- a-HfO$_{2}$ with an OH site density of 6.7 sites/nm², full inhibitor layer of ethanol (bound by EtOH + OH* → C2H5O* + H2O), in-plane cell area 1.19 nm², areal density of 5.9 molecules/nm²: r2SCAN+rVV10 (remark: one patch of a glass that a learned potential made) mean O-Hf bond length to the surface 2.14 Å, average Bader charge on each molecule's largest adsorbed fragment -0.69 e, shift in the slab cell's dipole moment on inhibitor coverage, relative to the uninhibited surface (positive end towards vacuum counted as positive) 0.28 e Å